DFT results

MgScSe2I (I-4m2) / GW (G0W0@PBE) / theoretical E_g^dir 3.227 eV
CuPt (P-6m2) / LDA (remark: doubtful) / average DOS within approximately ±0.2 eV of the Fermi level 0.423 states/eV per atom